Calculated properties

Formula & Symmetry & Case & Theory & Remark & Result \\
\hline
francium nickel chloride (Fr₂NiCl₆) & Fm-3m, cubic & (110) facet, d_slab = 10.9 Å & EV93 & - & E_vac − E_VBM 6.34 eV \\
sodium rhodium selenide (NaRhSe₂) & R3m, rhombohedral & - & WC & - & theoretical max. energy gap near E_F 0.423 eV; theoretical HOMO-LUMO gap 0.423 eV \\
AlHfNbO6 & P42nm & neutral Nb-on-Hf antisite, 36-atom cell & hybrid DFT (HSE06) & - & theoretical max. energy gap near E_F 2.155 eV; theoretical HOMO-LUMO gap 1.549 eV; total magnetic moment per cell 1 μ_B; largest local magnetic moment (spin contribution) 0.328 μ_B \\
HfGe₂SiO₈ & C2/m, monoclinic & V_{Ge}[0] defect, 24-atom supercell & hybrid DFT (HSE06) & - & theoretical max. energy gap near E_F 2.163 eV; theoretical HOMO-LUMO gap 1.920 eV; total magnetic moment per cell 4 μ_B; largest local magnetic moment (spin contribution) 0.791 μ_B \\
LaZn4Ga2 & P2/m & - & DFT (PBEsol) & - & atomic volume 17.5 Å³ per atom \\
lanthanum indium germanide (La₃In₄Ge) & I4/mcm, tetragonal & In_{La}[0] defect (10-fold site), 32-atom supercell & r²SCAN+SOC & - & electronic density of states near the Fermi level (within about 0.4 eV) 0.580 states/eV per atom \\
magnesium boride (MgB) & R-3m, rhombohedral & V_{B}[0] defect, in the boron-rich limit, using a cell of 52 atoms & DFT (LDA) & doubtful: it includes the strain energy of another functional's geometry & E_form 2.31 eV \\
grossite (calcium dialuminate) & - & Hf_{Ca} defect, 1 in every 4 substituted & DFT (LDA) & doubtful & total magnetic moment per cell 0.449 μ_B; largest local magnetic moment (spin contribution) 0.382 μ_B \\
intermetallic Nb₅VIrAu & Pmm2, orthorhombic & - & DFT (r2SCAN) & - & atomic volume 16.8 Å³ per atom \\
intermetallic Nb₂Au & Fmmm, orthorhombic & - & DFT (PBEsol) & - & compression modulus 193 GPa \\
rubidium sodium iodide (RbNa₄I₅) & C2/m, monoclinic & (010) facet, d_slab = 4.6 Å & DFT (PBEsol) & - & electron affinity χ 2.06 eV \\
La2Pt6PdB & R-3m & Ba substituting for La, 1 in 8 & PET-OMat-S (machine-learned potential) & - & substitution energy 1.48 eV \\
intermetallic IrCoPtAl & P4mm, tetragonal & - & SCAN+rVV10 & doubtful: it includes the strain energy of another functional's geometry & heat of formation -0.62 eV atom⁻¹ \\
InAlB₂N₄ & Pmm2, orthorhombic & V_{Al}[0] defect, 32-atom cell, μ_i = μ_i(pure element) & DFT (r2SCAN) & - & E_form 5.66 eV \\
A15 V₃Pd & - & As_{V} defect, 1 in every 24 substituted & hybrid DFT (HSE06) & doubtful: it includes the strain energy of another functional's geometry & substitution energy -0.71 eV \\
Pb₄SSe₂Te & P4/mmm, tetragonal & (110) facet, d_slab = 15.4 Å & r²SCAN+rVV10 & doubtful & γ_surf 0.26 J m-2 \\
Y5SnS4 & I4/m & - & DFT (PBEsol) & - & atomic volume 22.1 Å³ per atom \\
copper phosphide (Cu₈P) & I4/mmm, tetragonal & (100) facet, d_slab = 11.3 Å & hybrid DFT (HSE06) & - & theoretical E_gap 0.00 eV \\
CdGa2SnO6 & C2/c & In substituting for Sn, 1 in 4 & r²SCAN+D3(BJ)-ATM & - & total magnetic moment per cell 1 μ_B; largest local magnetic moment (spin contribution) 0.252 μ_B \\
Cu3Au-type PdCu₃ & - & Ru_{Cu} defect, 1 in every 24 substituted & DFT (r2SCAN) & - & spin polarisation in the vicinity of the Fermi level -9.43 % \\
titanium germanide (Ti₅Ge₃) & P6₃/mcm, hexagonal & Fe_{Ti} defect (8-fold site), 1 in every 20 substituted & hybrid DFT (HSE06) & - & substitution energy 1.12 eV \\
RhAgTe4 & P2/m & neutral Te vacancy (4-fold site), 24-atom cell & hybrid DFT (HSE06) & - & electronic density of states near the Fermi level (within about 0.4 eV) 0.274 states/eV per atom \\
Ti6NiAs2 & - & (10-10) film, about 12 Å thick (on the ordered crystal's own axes) & DFT (PBEsol) & - & electronic density of states near the Fermi level (within about 0.2 eV) 0.946 states/eV per atom; spin polarisation in the vicinity of the Fermi level 11.96 %; largest local magnetic moment (spin contribution) 0.594 μ_B \\
scandium palladium silicide (Sc₆PdSi₂) & P31m, trigonal & Bi_{Si} defect, 1 in every 6 substituted & DFT (r2SCAN) & doubtful: the cells may differ in a second way, such as a distortion that only some of them made, so their differences needn't come from the stated change & lattice parameter a 7.431 angstrom; c-axis length 3.933 angstrom; average nearest-neighbor distance at the 9-coordinate dopant site 3.057 angstrom; relative variation of the volume per atom 1.991 % \\
vanadium chromium selenide (V₃CrSe₈) & R-3m, rhombohedral & sheet, 1 monolayer & r²SCAN+rVV10 & - & net magnetization 0.45 Bohr magnetons per atom \\
barium tantalum ruthenium oxide (Ba₂TaRuO₆) & Cmmm, orthorhombic & Cl_{O} defect (next to 2 Ru), 1 in every 18 substituted & hybrid DFT (HSE06) & - & electronic density of states near the Fermi level (within about 0.4 eV) 0.003 states/eV per atom; total magnetic moment per cell 2 μ_B; largest local magnetic moment (spin contribution) 0.970 μ_B \\
barium strontium thallium oxide (BaSrTl₄O₄) & P2/m, monoclinic & - & rev-vdW-DF2 & doubtful & orientationally averaged effective hole mass (harmonic average) 0.628 m₀ \\
Bi3SbTe2 & C2/c & - & DFT (PBEsol) & without LO-TO splitting & highest Γ-point phonon frequency 117 cm^-1 \\
manganese pyrovanadate & P-1, triclinic & v_{V}[0] defect, 66-atom supercell & DFT (r2SCAN) & - & total magnetic moment per cell 55 μ_B; largest local magnetic moment (spin contribution) 4.190 μ_B \\
rubidium lithium mercury fluoride (RbLiHgF₆) & P312, trigonal & (11-20) facet, d_slab = 10.8 Å & DFT (PBEsol) & - & electron affinity χ 7.66 eV \\
Zr2CoPd3Ge3 & Amm2 & - & DFT (PBEsol) & - & atomic volume 15.7 Å³ per atom \\
hafnium tantalum silicide (Hf₂TaSi₂) & P4/mbm, tetragonal & (100) facet, d_slab = 10.2 Å & DFT (PBEsol) & - & electronic density of states near the Fermi level (within about 0.2 eV) 0.749 states/eV per atom \\